Calculated properties

Crystal & Space group & Functional & Result \\
\hline
Cd3SnBr8 & R-3m & r2SCAN + SOC & valence spin splitting 0.00 meV; valence spin splitting coefficient α 0.00 eV Å; conduction spin splitting 0.00 meV; conduction spin splitting coefficient α 0.00 eV Å \\
orthorhombic CaSi6N8 & Imm2 & r2SCAN + SOC & valence spin splitting 0.00 meV; conduction spin splitting 0.00 meV \\
trigonal cuprous iodide & P3m1 & r2SCAN + SOC & valence spin splitting 0.00 meV; conduction spin splitting 0.00 meV \\
monoclinic C2H6O6Zn & P21/c & r2SCAN + SOC & valence spin splitting 0.00 meV; valence spin splitting coefficient α 0.00 eV Å; conduction spin splitting 0.00 meV; conduction spin splitting coefficient α 0.00 eV Å \\
InS2BrO8 & C2/m & r2SCAN + SOC & valence spin splitting 0.00 meV; valence spin splitting coefficient α 0.00 eV Å; conduction spin splitting 0.00 meV; conduction spin splitting coefficient α 0.00 eV Å \\
monoclinic AgScSeS & Cm & r2SCAN + SOC & valence spin splitting 0.00 meV; valence spin splitting coefficient α 0.13 eV Å; conduction spin splitting 0.00 meV \\
orthorhombic bismuth copper zirconium sulfide (BiCuZrS4) & Imma & r2SCAN + SOC & valence spin splitting 0.00 meV; valence spin splitting coefficient α 0.00 eV Å; conduction spin splitting 0.00 meV; conduction spin splitting coefficient α 0.00 eV Å \\
hexagonal yttrium sulfide fluoride & P63/mmc & r2SCAN + SOC & valence spin splitting 0.00 meV; valence spin splitting coefficient α 0.00 eV Å; conduction spin splitting 0.00 meV; conduction spin splitting coefficient α 0.00 eV Å \\
RbMgH3 & R-3m & r2SCAN + SOC & valence spin splitting 0.00 meV; valence spin splitting coefficient α 0.00 eV Å; conduction spin splitting 0.00 meV; conduction spin splitting coefficient α 0.00 eV Å \\
CsRbAgAs & P21/m & r2SCAN + SOC & valence spin splitting 0.00 meV; valence spin splitting coefficient α 0.00 eV Å; conduction spin splitting 0.00 meV; conduction spin splitting coefficient α 0.00 eV Å \\
monoclinic Ra2HIO6 & Cm & r2SCAN + SOC & valence spin splitting 0.00 meV; conduction spin splitting 1 meV; conduction spin splitting coefficient α 0.06 eV Å \\
tetragonal Cu2CdSiS4 & I-42m & r2SCAN + SOC & valence spin splitting 0.00 meV; valence spin splitting coefficient α 0.10 eV Å; conduction spin splitting 0.00 meV \\
monoclinic (C12H10O4N2)Cl2 & C2 & r2SCAN + SOC & valence spin splitting 19 meV; conduction spin splitting 0.00 meV \\
Cs3SbS3 & P213 & r2SCAN + SOC & valence spin splitting 0.00 meV; valence spin splitting coefficient α 0.06 eV Å; conduction spin splitting 17 meV \\
monoclinic C13H9ClFNO & Cc & r2SCAN + SOC & valence spin splitting 0.00 meV; conduction spin splitting 0.00 meV \\
monoclinic C9H11Cl3N6Pt & P21/m & r2SCAN + SOC & valence spin splitting 0.00 meV; valence spin splitting coefficient α 0.00 eV Å; conduction spin splitting 0.00 meV; conduction spin splitting coefficient α 0.00 eV Å \\